DFT results

Zn2Sn2Sb3P (P1, No. 1) / PBE0 (remark: doubtful: it includes the strain energy of another functional's geometry) / energy of mixing from ZnSnSb2 and ZnSnP2 in the I-42d structure: 23.43 meV/atom